DFT results

When the Lu self-interstitial in LuSi (lutetium monosilicide) in Cmcm is calculated with r2SCAN + transition-state theory with r2SCAN vibrations (remark: this method missed its lab check on diffusion in compounds; its lowest form is Lu on Si's site plus Si interstitial), the log₁₀ of the defect's own diffusivity parallel to b (cm²/s, not multiplied by defect concentration) at 300 °C is -16.5.
We ran RPBE + transition-state theory with r2SCAN vibrations on the W atom adsorbed on the Si/W-terminated C11b-WSi2(103) surface (ideal bulk termination) (remark: the same calculation in r2SCAN missed its lab check on pure metals' adatoms; its lowest form is W on Si's site plus Si adatom; this ideal face wouldn't be stable in equilibrium) and found that its decimal logarithm of the defect diffusivity in cm²/s for surface migration along [010] at 300 °C is -6.9.
We ran PBEsol + transition-state theory with r2SCAN vibrations on V_Mo at the Mo/Si-terminated C11b MoSi2(110) surface (ideal bulk termination) (remark: the same calculation in r2SCAN missed its lab check on pure metals' adatoms; a lower path may exist; this ideal face wouldn't be stable in equilibrium) and found that its log10 of the surface-defect hopping diffusivity in cm²/s at 300 °C, transverse to [-110] is -23.2.